First-principles data

Compound, Space group, Case, Method, Remark, Result
KNaGe2As2, P3m1, -, PBEsol, -, elastic stiffness constant C13 18.71 GPa; elastic stiffness constant C33 51.80 GPa; elastic stiffness constant C44 18.03 GPa; VRH Poisson's ratio 0.238; v_L (polycrystal) 4.083 km/s; v_t (polycrystal) 2.393 km/s
Pt7Ag4, C2/m, -, PBEsol, without LO-TO splitting, highest phonon wavenumber at q = 0 (without LO–TO splitting) 203 cm⁻¹
A15 V3Ir, -, "magnesium-on-vanadium substitution, 1 in 24", HSE06, -, electronic density of states near the Fermi level (within about 0.4 eV) 0.389 states/eV per atom
ZrPd2, I4/mmm, -, MS0, -, electronic density of states near the Fermi level (within about 0.4 eV) 0.539 states/eV per atom
Fe4Al3Ge, P4/mmm, "Zn substituting for Al (site 2 of 2), 1 in 12", PBEsol, -, unit-cell edge length a 2.846 angstrom; length of lattice vector c 11.34 angstrom; mean dopant-site bond length (CN = 8) 2.481 angstrom; relative change in volume per atom 0.122 %
Ba2CuN2(100) slab, I4/mmm, 8.0 Å film, HSE06, doubtful: it includes the strain energy of another functional's geometry, surface energy γ 0.67 J/m2
ScV2Ga4(101) slab, I4/mmm, 8.0 Å film, HSE06, doubtful: it includes the strain energy of another functional's geometry, surface energy γ 1.69 J/m2
BaSr2Lu4O9, R3, -, r2SCAN, -, harmonic mean of the directional hole effective masses 1.200 m₀; mixing enthalpy with respect to R3 Ba3Lu4O9 and R3 Sr3Lu4O9 -12.19 meV atom⁻¹
Ag2BrCl3, Pm, -, PET-OMat-S (machine-learned potential), doubtful: it includes the strain energy of another functional's geometry, ΔH_f -0.48 eV/atom
Sc2IrPd3Si4, C222, "silver-on-palladium substitution (4-fold site), 1 in 9", HSE12s, -, electronic density of states near the Fermi level (within about 0.4 eV) 0.340 states/eV per atom
Sr3SSe2, Immm, -, HSE06, -, calculated smallest direct gap 3.639 eV
Na3Ba3PBi2, P31m, "neutral phosphorus self-interstitial, 27-atom cell", r2SCAN, -, net magnetic moment of the simulation cell (spin only) 1 Bohr magnetons; maximum local spin moment 0.173 Bohr magnetons
Fr4HfTe4(110) slab, I-42m, 21.9 Å film, r2SCAN, -, VBM depth below vacuum 4.04 eV
YbPt2B, P6222, -, r2SCAN+SOC, "doubtful: the average over energy may be far from the value at the Fermi level itself, and can even change the other way", electronic density of states near the Fermi level (within about 0.4 eV) 2.742 states/eV per atom
Fe2Co3, -, "(0001) film, about 10 Å thick ({111} on the underlying cubic axes)", r2SCAN, not the ground state, electron work function 4.92 eV
Nb3WMo8(001) slab, Immm, 9.5 Å film, HSE06, -, calculated band-gap energy 0.00 eV
SrCaSi4(100) slab, I-4m2, 10.8 Å film, PBEsol, -, surface energy γ 0.89 J/m2
ZrRhPdAl, I-4m2, "(100) surface, 4.1 Å film", AM05, doubtful: it includes the strain energy of another functional's geometry, surface energy γ 1.87 J/m2
LiSeAsS, Cm, "silicon-on-arsenic substitution, 1 in 8", LDA, -, calculated E_LUMO − E_HOMO 0.000 eV
MgTi2Rh3, P4/mmm, "neutral Rh-on-Ti antisite, 24-atom cell", r2SCAN, -, electronic density of states near the Fermi level (within about 0.4 eV) 0.585 states/eV per atom
HfTa3Nb2N6, P3m1, "neutral N interstitial, 48-atom cell, from the pure elements", r2SCAN, -, formation enthalpy 4.36 eV
TaNiAl2(110) slab, P4/mmm, 10.0 Å film, LDA, -, electron work function 4.57 eV
Ag8In3(110) slab, C2/m, 3.7 Å film, PET-MAD-S 1.6 (machine-learned potential), -, surface energy γ 0.87 J/m2
CaY2HfAs4, P2/m, "neutral missing yttrium atom (site 1 of 2), 32-atom cell, from the pure elements", PBEsol, -, formation enthalpy 5.62 eV
theta-CuGa2, P4/mmm, -, PBEsol, -, electronic density of states near the Fermi level (within about 0.2 eV) 0.249 states/eV per atom; ⟨v_F⟩ 11.33 10⁵ m/s
AgZnPO4 (silver zinc phosphate), I-4, -, PBEsol, -, lowest q = 0 optical phonon frequency ν_opt (minus sign if imaginary) 70.19 cm⁻¹
NbWMo2Se8, Imm2, "neutral Se vacancy (site 4 of 4), 24-atom cell, from the pure elements", r2SCAN, doubtful: it includes the strain energy of another functional's geometry, formation enthalpy 2.77 eV
Mg3Ir2PtIn3(10-10) slab, P-62m, 13.2 Å film, HSE06, -, calculated band-gap energy 0.00 eV
Fe5WSi4, -, "(110) film, about 8 Å thick (on the ordered crystal's own axes), with Co for the outermost Fe", BEEF-vdW, -, electron work function 5.04 eV
kyanite (Al2SiO5), P-1, "In substituting for Si (site 1 of 2), 1 in 4", HLE16, -, net magnetic moment of the simulation cell (spin only) 1 Bohr magnetons; maximum local spin moment 0.480 Bohr magnetons
GdCu4In, F-43m, "neutral Gd vacancy, 24-atom cell", BEEF-vdW, doubtful, net magnetic moment of the simulation cell (spin only) 21.55 Bohr magnetons; maximum local spin moment 6.785 Bohr magnetons
PtPd6Cu, P4/mmm, "Zn substituting for Cu, 1 in 4", r2SCAN, -, unit-cell edge length a 3.874 angstrom; length of lattice vector c 7.785 angstrom; mean dopant-site bond length (CN = 12) 2.722 angstrom; relative change in volume per atom 0.298 %